Simulation summary

rev-vdW-DF2 run on W(110) with adsorbed WOF4 (remark: this method missed its lab check) finished: energy of adsorption (negative = exothermic) = -2.87 eV, formation energy w.r.t. W(s) + HF(g) + H2O(g) + H2(g) = -4.95 eV
RPA@PBEsol//r²SCAN+rVV10 run on SiCl4 on an AlN(0001) slab with NH2 on three out of four top Al atoms and NH3 on the others, undissociated, 1.00 molecules/nm² (remark: not checked against measurements; the slab has an unscreened polarization field; at best metastable, as a reacted form is lower in r2SCAN+rVV10) finished: adsorption energy, defined as E(adsorbate/surface) − E(surface) − E(free adsorbate) = -0.26 eV
optB88-vdW//rev-vdW-DF2 run on adsorbed H2 on Ir(111) with preadsorbed PF3 at 2.9 per nm², surface cell area 1.03 nm² (remark: the same calculation in rev-vdW-DF2 missed its lab check on clean surfaces) finished: energy of adsorption (negative = exothermic) = -0.14 eV, shift in adsorption energy vs. the clean surface (positive if weaker) = -0.08 eV
ωB97M-V//r²SCAN+rVV10 run on Pt(MeCp)Me3 adsorbed on bare MgO(100), undissociated, 0.71 molecules/nm² (remark: not checked against measurements) finished: adsorption energy, defined as E(adsorbate/surface) − E(surface) − E(free adsorbate) = -0.77 eV
RPBE//rev-vdW-DF2 run on cyclo[CH2CH2CH2CHCH] adsorbed on Si-terminated ZrSi2(021) (axes c < a < b) (remark: the same calculation in rev-vdW-DF2 missed its lab check) finished: energy of adsorption (negative = exothermic) = -0.27 eV, energy of formation from CH4(g) and H2(g) = 5.10 eV
r²SCAN+rVV10//rev-vdW-DF2 run on cyclo[CH2CH2CH2CH2CHCH]* on Ru(0001) (remark: the same calculation in rev-vdW-DF2 missed its lab check) finished: energy of adsorption (negative = exothermic) = -1.80 eV, energy of formation from CH4(g) and H2(g) = 4.11 eV
rev-vdW-DF2 run on cyclo[CH2CH2CH2CHCH] adsorbed on Si-terminated IrSi(011) (axes b < a < c) (remark: this method missed its lab check) finished: energy of adsorption (negative = exothermic) = -1.23 eV, energy of formation from CH4(g) and H2(g) = 3.58 eV
RPBE//rev-vdW-DF2 run on Cu(hfac)(vtms) adsorbed on Al-terminated θ-CuAl2(001) precovered with 21.9 Cu per nm², 1.83 nm² cell, hfac: hexafluoroacetylacetonate, vtms: vinyltrimethylsilane, SiC5H12 (remark: the same calculation in rev-vdW-DF2 missed its lab check on clean surfaces; the surface itself rearranges; the layer rearranges into a lower form than its reference; it may split as it lands; the layer is metastable) finished: energy of adsorption (negative = exothermic) = 0.24 eV
RPA+rSE@PBEsol//r²SCAN+rVV10 run on acetic acid adsorbed on α-cristobalite SiO2(101) with 2.4 OSiMe3 and 2.4 OH per nm², undissociated, 0.61 molecules/nm² (remark: not checked against measurements; distant slab atoms move, so it may depend on the cell's size; one of several forms of this termination; at best metastable, as a reacted form is lower in r2SCAN+rVV10) finished: adsorption energy, defined as E(adsorbate/surface) − E(surface) − E(free adsorbate) = -0.78 eV
r²SCAN+rVV10 run on NH3 adsorbate on a fluorinated wurtzite-type ZnO(10-10) slab, 11.9 F atoms/nm², undissociated, 0.75 molecules/nm² (remark: not checked against measurements; the surface is metastable, as it has a lower form; a bond of the surface opens) finished: adsorption energy, defined as E(adsorbate/surface) − E(surface) − E(free adsorbate) = -1.34 eV
rev-vdW-DF2 run on HCl on Co/Si-terminated CoSi(100) (remark: this method missed its lab check) finished: energy of adsorption (negative = exothermic) = -0.47 eV
r²SCAN+rVV10 run on InCp adsorbed on bare bixbyite In2O3(111), coverage 0.56 per nm², intact (remark: not checked against measurements; partly dissociated, with a bond stretched by over 18%; electrons probably enter the slab's conduction band, so it's sensitive to the cell and method; a lower structure may have been missed) finished: adsorption energy, defined as E(adsorbate/surface) − E(surface) − E(free adsorbate) = -1.29 eV
rev-vdW-DF2 run on (CH3)3CNH2 adsorbate on the Si termination of hexagonal MoSi2(10-11) (remark: this method missed its lab check) finished: energy of adsorption (negative = exothermic) = -1.24 eV, formation energy referenced to gas-phase CH4, NH3 and H2 = 1.36 eV
ωB97M-V//r²SCAN+rVV10 run on SiHMe3 adsorbed on Si(100)-(2×1), with one F on each dimer atom, undissociated, 0.85 molecules/nm² (remark: not checked against measurements; at best metastable, as a reacted form is lower in r2SCAN+rVV10) finished: adsorption energy, defined as E(adsorbate/surface) − E(surface) − E(free adsorbate) = -0.49 eV
HSE06-D3//r²SCAN+rVV10 run on benzene adsorbed on amorphous HfO2 with 6.7 OH per nm², undissociated, 0.84 molecules/nm² (remark: not checked against measurements; one small patch, and a learned potential made the glass) finished: adsorption energy, defined as E(adsorbate/surface) − E(surface) − E(free adsorbate) = -0.89 eV
r²SCAN+rVV10 run on CO2(ads) on Si0.5Ge0.5(100)-(2×1)-Cl, with two Cl per dimer, one on each atom, undissociated, 0.82 molecules/nm² (remark: not checked against measurements; one random arrangement of the alloy) finished: adsorption energy, defined as E(adsorbate/surface) − E(surface) − E(free adsorbate) = -0.15 eV
rev-vdW-DF2//r²SCAN+rVV10 run on ZrCl4 on an initially clean (10-10) surface of GaN, undissociated, 1.01 molecules/nm² (remark: not checked against measurements) finished: adsorption energy, defined as E(adsorbate/surface) − E(surface) − E(free adsorbate) = -3.59 eV
RPA@PBEsol//r²SCAN+rVV10 run on F adatom on a bare Pd(111) slab, adsorbate surface density 0.95 × 10¹⁸ m⁻² (remark: not checked against measurements) finished: adsorption energy, defined as E(adsorbate/surface) − E(surface) − E(free adsorbate) = -2.65 eV
r²SCAN+rVV10 run on tricarbonyl(2,3-dimethylbutadiene)ruthenium adsorbed on hydroxylated α-Al2O3(0001), with 15.3 bridging OH per nm², undissociated, 0.73 molecules/nm² (remark: not checked against measurements) finished: adsorption energy, defined as E(adsorbate/surface) − E(surface) − E(free adsorbate) = -0.76 eV
r²SCAN+rVV10//rev-vdW-DF2 run on Cl/C54-TiSi2(111) (Si-terminated, 17.6 preadsorbed Si/nm²), surface cell area 1.36 nm² (remark: the same calculation in rev-vdW-DF2 missed its lab check on clean surfaces; the surface itself rearranges; the layer rearranges into a lower form than its reference; the layer has a lower arrangement that the search missed; the search may have missed a lower arrangement of the layer) finished: energy of adsorption (negative = exothermic) = -3.95 eV, shift in adsorption energy vs. the clean surface (positive if weaker) = -0.63 eV
r²SCAN+rVV10 run on 1,3-dimethylimidazol-2-ylidene adsorbed on amorphous Si3N4 with 4.3 NH2 and 4.3 NH per nm², undissociated, 0.86 molecules/nm² (remark: not checked against measurements; one small patch, and a learned potential made the glass; the surface is metastable, as it has a lower form) finished: adsorption energy, defined as E(adsorbate/surface) − E(surface) − E(free adsorbate) = -0.90 eV
RPA+rSE@PBEsol//r²SCAN+rVV10 run on NH3 adsorbed on bare rutile TiO2(110), coverage 0.87 per nm², intact (remark: this method missed its lab check; depends on the slab's thickness) finished: adsorption energy, defined as E(adsorbate/surface) − E(surface) − E(free adsorbate) = -1.50 eV
HSE06-D3//r²SCAN+rVV10 run on Cl2 adsorbed on fluorinated β-Ga2O3(010) with 2.9 terminal and 8.7 bridging F per nm², undissociated, 0.73 molecules/nm² (remark: not checked against measurements; the surface is metastable, as it has a lower form) finished: adsorption energy, defined as E(adsorbate/surface) − E(surface) − E(free adsorbate) = -0.53 eV
RPBE run on HCHO adsorbed on a bare NiSi(010) slab, Pnma convention with the shortest lattice constant along b, undissociated, 0.89 molecules/nm² (remark: not checked against measurements; the thin slab distorts; the surface is metastable, as it has a lower form) finished: adsorption energy, defined as E(adsorbate/surface) − E(surface) − E(free adsorbate) = -1.82 eV
vdW-DF2 run on benzene adsorbed on TiN(111), with a full layer of O in the places of the next N, and H on one O in three, coverage 1.08 per nm², intact (remark: not checked against measurements; an idealized termination) finished: adsorption energy, defined as E(adsorbate/surface) − E(surface) − E(free adsorbate) = -0.46 eV
RPBE-D3//r²SCAN+rVV10 run on SiH3(NMe2) adsorbed on bare InP(110), undissociated, 0.68 molecules/nm² (remark: the same calculation in r2SCAN+rVV10 missed its lab check) finished: adsorption energy, defined as E(adsorbate/surface) − E(surface) − E(free adsorbate) = -0.79 eV
rev-vdW-DF2//r²SCAN+rVV10 run on 3-hexyne adsorbed on 4H-SiC(0001), with one OH on each top Si atom, coverage 1.02 per nm², intact (remark: not checked against measurements; an idealized termination) finished: adsorption energy, defined as E(adsorbate/surface) − E(surface) − E(free adsorbate) = -0.46 eV
RPBE//rev-vdW-DF2 run on SiH3N(CH3)2 on Ni-terminated δ-Ni2Si(100), indexed with b < a < c (remark: the same calculation in rev-vdW-DF2 missed its lab check; some starts fell apart, so it may be short-lived) finished: energy of adsorption (negative = exothermic) = -1.14 eV, formation energy referenced to gas-phase CH4, NH3, SiH4 and H2 = 0.99 eV
RPBE//rev-vdW-DF2 run on Mo(111) with adsorbed CH2CHCCH (remark: the same calculation in rev-vdW-DF2 missed its lab check) finished: energy of adsorption (negative = exothermic) = -2.70 eV, energy of formation from CH4(g) and H2(g) = 4.42 eV
RPBE//rev-vdW-DF2 run on SiCl3N(CH3)2 adsorbate on NiSi2(111), Si-terminated (remark: the same calculation in rev-vdW-DF2 missed its lab check) finished: energy of adsorption (negative = exothermic) = 0.34 eV, formation energy w.r.t. CH4(g), NH3(g), SiH4(g), HCl(g) and H2(g) = 0.15 eV
optB88-vdW//rev-vdW-DF2 run on Al(CH3)3 on the Al/Sc-terminated (111) surface of Al3Sc at an initial Cl coverage of 8.6 atoms nm⁻², surface cell area 1.16 nm² (remark: the same calculation in rev-vdW-DF2 missed its lab check on clean surfaces) finished: energy of adsorption (negative = exothermic) = -0.68 eV
RPBE//rev-vdW-DF2 run on I adatom on Rh(111) precovered with 6.0 I atoms per nm², surface cell area 1.01 nm² (remark: the same calculation in rev-vdW-DF2 missed its lab check on clean surfaces) finished: energy of adsorption (negative = exothermic) = -1.39 eV, shift in adsorption energy vs. the clean surface (positive if weaker) = 1.25 eV